Calculated properties

formula	symmetry	case	method	remark	calculated band gap Eg [eV]
LuYSrH8	Pmmm	SL with (m, n) = (1, 1)	DFT-PBEsol	-	0.00
CoIn2	I4/mcm	-	HISS	doubtful	0.00
AlPt2	I4/mmm	-	vdW-DF-cx	-	0.00
Nb6GeSb	Pm-3	1 + 1 superlattice	DFT-HSE06	-	0.00
AgYGe	P63/mmc	-	DFT (LDA)	-	0.00
Cd2Ga2O5	R3m	-	DFT-r2SCAN	-	0.35
SnZrO4	Pmmn	SL with (m, n) = (2, 2)	GW (G₀W₀@r2SCAN)	-	3.70
Ta2Pd	I4/mcm	-	WC	-	0.00
CuYMgAsP	P3m1	SL with (m, n) = (1, 1)	HSE12s	-	0.90
Al3RuNi	Cmmm	SL with (m, n) = (1, 1)	DFT (LDA)	-	0.00
TiRu3Al2	Cmmm	-	LAK	-	0.00
Nb2Al3Pt3	Pmmn	2 + 2 superlattice	DFT-HSE06	-	0.00